[r2SCAN ΔSCF on r2SCAN+rVV10 geometries] bare Cu(111), surface Cu atom (bonded to 9 Cu, and to Cl of the adsorbate; level with the adsorbate-free surface's top heavy atom; one of 6 alike) beside the adsorbed product of the step MoO2Cl* → MoO2* + Cl* (earlier: MoO2Cl2 dissociates at its bond to Cl), coverage 1.14 per nm² (remark: its lab check passed, but had no case like this; the product may have lower forms): Cu 2p3/2 XPS peak position on a Fermi-referenced binding-energy scale calibrated with one measured line = 932.60 eV, Cu 2p3/2 core-level shift with respect to the substrate line = -0.20 eV, Cu 2p3/2 BE shift from the substrate line (initial-state part only) = -0.43 eV, Cu 2p3/2 final-state shift vs. the substrate line = 0.23 eV